Computed values

orthorhombic NiSeO$_4$ (nickel selenate) (Cmcm), niobium incorporated on the selenium sublattice, 1 in every 6 substituted | DFT (r2SCAN) (remark: doubtful: the moment doesn't fit the electron count, so bands are partly filled on this k-mesh) | net spin magnetic moment per cell: 11.15 μ_B | largest single-site spin moment (m$_{max}$): 1.682 μ_B
tetragonal PdTi$_5$ (P4/mmm) | DFT-PBEsol | density of electronic states g(E) within roughly 0.2 eV on either side of the Fermi level: 1.264 states/eV per atom | G$_H$: 46.54 GPa | Young's modulus (Voigt–Reuss–Hill average): 124.8 GPa | C$_{11}$: 211.6 GPa | C$_{12}$: 63.12 GPa | C$_{13}$: 117.1 GPa
tetragonal In$_5$PdZr (P4/mmm) | DFT-PBEsol | C$_{33}$: 122.3 GPa | C$_{44}$: 26.53 GPa | Voigt-Reuss-Hill Poisson ratio ν$_{VRH}$: 0.367
orthorhombic AlGaNiO$_4$ (Imma), neutral gallium on the nickel site, 28-atom simulation cell, with respect to the elemental phases | r2SCAN-L (remark: not the ground state; doubtful: it includes the strain energy of another functional's geometry) | defect formation energy: 0.02 eV